At the DFT-PBEsol level, GaScSe2Te in R3m (remark: doubtful: it includes the strain energy of another functional's geometry) shows an E_form of -0.91 eV/atom.
According to DFT-PBEsol, C4NbSi3 in P-4m2 has a C33 of 343.2 GPa, a C44 of 95.00 GPa, a νH of 0.305, a vL (polycrystal) of 8.991 km s⁻¹, an aggregate shear-wave velocity VS of 4.760 km s⁻¹ and a Debye characteristic temperature from elastic data of 706.6 K.